DFT results

When InSbSe2Te (space group R3m) is calculated with GGA-PBEsol (remark: doubtful: the gap is so narrow that the bands may be crossed or inverted), the calculated energy gap is 0.09 eV. We ran HSE on Hg4Zn4S7Se (space group P3m1, no. 156) ([0001] axis strained uniaxially by -1.5%) and found that its calculated energy gap is 1.12 eV. When WMoSe2Te2 (space group P-6m2, no. 187) (-2.4% isotropic strain within the (0001) plane) is calculated with HSE06@PBE, the calculated energy gap is 1.01 eV. When Ge4S2SeTe (space group Pm, no. 6) ((001)-plane biaxial strain: +2%, cell clamped out of plane) is calculated with GW (G0W0@PBE), the calculated energy gap is 1.13 eV. When an atomically thin sheet of CdPb5O6 (in-plane uniaxial ε = +0.5%, ⊥ shortest lattice translation) is calculated with HSE06@PBE, the calculated energy gap is 3.25 eV. When CsKH6SnO6 (space group R3, no. 146) (+1% isotropic strain within the (0001) plane) is calculated with HSE06@PBE, the calculated energy gap is 5.42 eV. When MgCdTe2 (space group P-4m2) (-0.8% uniaxial strain along [001]) is calculated with HSE06@PBE, the calculated energy gap is 2.10 eV. We ran HSE06@PBE on In2O3 (space group R-3c) (at 15 GPa) and found that its calculated energy gap is 3.20 eV. Experimentally, In2O3 (corundum (α), R-3c) at ambient pressure has an optical gap of 3.7 eV. We ran GGA-PBEsol on L12 PtNi3 (space group Pm-3m) (at 8 GPa) and found that its calculated energy gap is 0.00 eV. We ran PBE0@PBE on Ag2Na2Cl3Br (space group Pmm2, no. 25) ((001)-plane biaxial strain: +2.4%, cell clamped out of plane) and found that its calculated energy gap is 4.35 eV. When Li2S (space group Fm-3m, no. 225) is calculated with PBE+D3(BJ), the calculated energy gap is 3.34 eV. When a sheet of NiO (-0.75% biaxial strain in its plane) is calculated with DFT-LDA, the calculated energy gap is 0.00 eV.